First-principles data

Within GW (G0W0 from PBE), Ca2H2ClBr (space group P4mm) is found to have a theoretical min. direct gap of 6.302 eV.
GeHf2O8Sn (space group Cmmm) ((010) in-plane biaxial strain of +1.5%) was studied in r2SCAN, where its reciprocal of the direction-averaged inverse hole effective mass equals 1.755 m0.
hcp Ni (space group P63/mmc) was studied in PBE, where its longitudinal sound velocity v_l (polycrystalline) equals 5.789 km s⁻¹, its S-wave velocity of the polycrystalline material equals 2.948 km s⁻¹ and its Θ_D (elastic) equals 443.5 K. Measurements on Ni (Fm-3m) find a longitudinal speed of sound of 5.8 km/s (isotropic material) and a transverse speed of sound of 2.96 km/s (polycrystal, 293 K). Measurements on Ni (fcc, Fm-3m) find a Debye temperature of 450 K.
Within PBE, NaCuTe (space group P4/nmm) is found to have a heat of formation of -0.5 eV per atom.
Within vdW-DF-C09, FeSeTe3Ti2 (space group Cm) is found to have a theoretical bandgap energy of 0.0 eV.
BiSbSeTe2 (space group R3m) was studied in PET-OMat-S+D3(BJ) (machine-learned potential), where its second-order elastic constant C44 equals 30.99 GPa.
Within WC, L12 Ni3Si ((001) in-plane biaxial strain of -1%) is found to have an average v_F of 1.706 10⁵ m/s.
CdO6Sc2Zn2 (space group R3m) was studied in SevenNet-0 (machine-learned potential), where its compression modulus equals 135 GPa.